B3LYP-D4/C-PCM gives the breaking of the Si–H bond in SiF₃-H by aqueous NH₂O⁻ (3 extra explicit H2O, [etchant] = 1 M, associative pathway) (remark: this method missed its lab check) a G(top) − G(bottom) at 25 °C for the two points that set the ωB97M-V barrier of 63.2 kJ mol⁻¹.
B3LYP-D4/C-PCM gives aqueous-phase oxidation of the Si-Si bond of SiH₃-SiH₃ (Si cluster model) by H₂O₂ (explicit solvation by 4 extra waters, 1 molar etchant, oxidation in more than one elementary step) (remark: this method missed its lab check) a G(top) − G(bottom) at 25 °C for the two points that set the ωB97M-V barrier of 119.8 kJ mol⁻¹.